RhMgSr$_{2}$Li [#11] by r2SCAN → crystal density 3.36 g cm⁻³, cohesive energy E$_{c}$ 2.65 eV atom⁻¹, N(E$_{F}$) 0.62 per eV per atom
Ga$_{3}$PtIr$_{2}$Zr$_{3}$ [#189] by r2SCAN → crystal density 11.36 g cm⁻³, cohesive energy E$_{c}$ 6.05 eV atom⁻¹, N(E$_{F}$) 0.523 per eV per atom
Ti2RuRh [Fm-3m] by r2SCAN → energy relative to competing phases 31 meV/atom, N(E$_{F}$) 0.83 per eV per atom
NiWB$_{2}$ [#51] by r2SCAN → crystal density 11.79 g cm⁻³, energy relative to competing phases 138 meV/atom, N(E$_{F}$) 0.31 per eV per atom